Computed values

We ran DFT (LDA) on cubic Li4Br3Cl [No. 221] and found that its directional harmonic mean hole mass ⟨1/m_h*⟩⁻¹ is 0.993 m_e, its G_VRH is 22.73 GPa, its Young's modulus E in the Hill approximation is 56.00 GPa, its mixing enthalpy with respect to Fm-3m LiCl and Fm-3m LiBr is 11.77 meV/atom, its Poisson's ratio (Voigt–Reuss–Hill average) is 0.232 and its longitudinal wave speed c_L in a polycrystal is 4.321 km s⁻¹.
When O substituting for P in Ca2P [R-3m] (under -1% of biaxial strain in the (0001) plane, 8.33% O) is calculated with DFT-PBE, the cell parameter a is 4.122 Å, the unit-cell parameter c is 20.20 Å, the doped-site bond distance d_avg, averaged over the 6 nearest neighbours is 2.562 Å and the lattice volume change on a per-atom basis is -1.859 %.
When an atomically thin sheet of hexagonal hafnium disulphide [No. 186] (number of layers: 1) is calculated with PBE+D3(BJ), the VBM depth below vacuum is 6.35 eV.
When LuNi2B2C [I4/mmm] is calculated with DFT-r2SCAN (remark: doubtful: the average over energy may be far from the value at the Fermi level itself, and can even change the other way), the mean density of states in a window of roughly ±0.4 eV centred on E_F is 0.392 states/eV per atom.
We ran DFT-PBEsol on tetragonal VTa2C3 [No. 139] and found that its mean density of states in a window of roughly ±0.2 eV centred on E_F is 0.393 states/eV per atom, its G_VRH is 222.2 GPa, its Young's modulus E in the Hill approximation is 543.5 GPa, its elastic tensor component C11 is 641.8 GPa, its elastic tensor component C12 is 247.4 GPa and its elastic tensor component C13 is 125.5 GPa.
When the (010) face of monoclinic hafnium zirconate [No. 11] (thickness t = 3.6 Å) is calculated with PBE0@PBE, the calculated bandgap is 6.30 eV.
When monoclinic SnZnPAs [No. 9] is calculated with PET-OMAD-S (machine-learned potential), the bulk elastic modulus is 64 GPa.
When a (10-11) slab of CdMg3 (approximately 7 Å thick, with Hg on the outermost Cd sites) is calculated with DFT-PBEsol, the E_vac − E_F is 3.80 eV.